SnTl$_2$GeTe$_4$ (I$\bar{4}$2m, tetragonal); r²SCAN; mean atomic volume 33.7 Å³/atom
MoInO$_3$ (R3c, rhombohedral); HSEsol; mean atomic volume 11.9 Å³/atom
B$_5$C$_2$ (C2, monoclinic); r²SCAN; mean atomic volume 6.8 Å³/atom
AuZrMg$_2$ (C2/m, monoclinic); r²SCAN; mean atomic volume 20.7 Å³/atom
ScCuSiS$_4$ (I$\bar{4}$, tetragonal); r²SCAN; mean atomic volume 22.1 Å³/atom
ScGeO$_5$B (P$\bar{1}$, triclinic); r²SCAN; mean atomic volume 11.6 Å³/atom
VRu$_2$Sb (Fm$\bar{3}$m, cubic); r²SCAN; mean atomic volume 15.1 Å³/atom
YCF7 (P21); r²SCAN+rVV10; mean atomic volume 13.0 Å³/atom
SrMn2Co2GaAl2As (P4mm); r²SCAN; mean atomic volume 16.4 Å³/atom
NiIn3O6 (P-1); r²SCAN+U; mean atomic volume 12.0 Å³/atom
NiYBaO$_4$ (P$\bar{1}$, triclinic); r²SCAN+U; mean atomic volume 13.3 Å³/atom
LuZrO3F (P21); r²SCAN; mean atomic volume 12.0 Å³/atom
Ca3IrO6 (P21/c); r²SCAN; mean atomic volume 12.8 Å³/atom
Sc$_2$PdO$_4$ (Cmce, orthorhombic); r²SCAN; mean atomic volume 12.2 Å³/atom
Na$_2$W$_4$O$_{13}$ (sodium tetratungstate) (P$\bar{1}$, triclinic); r²SCAN; mean atomic volume 13.8 Å³/atom
In$_2$MgSr$_2$N$_4$ (C2/m, monoclinic); r²SCAN; mean atomic volume 16.5 Å³/atom
GaInMn$_3$As$_4$ (P3m1, trigonal); r²SCAN+rVV10; mean atomic volume 21.9 Å³/atom
LiCrHP2O7 (P-1); r²SCAN+U; mean atomic volume 11.0 Å³/atom
Mn$_2$CoO$_5$ (P2$_1$, monoclinic); r²SCAN+U; mean atomic volume 10.2 Å³/atom
ZnCu$_2$O$_4$ (Fd$\bar{3}$m, cubic); HSE; mean atomic volume 10.1 Å³/atom
Ta$_5$N$_3$ (P6$_3$/mmc, hexagonal); r²SCAN; mean atomic volume 12.8 Å³/atom
Cr2MoO6 (Pbcn); r²SCAN; mean atomic volume 10.2 Å³/atom
Sc2HfSi (P42/n); r²SCAN; mean atomic volume 20.8 Å³/atom
Ba2NiPdO4 (P21/m); r²SCAN; mean atomic volume 17.4 Å³/atom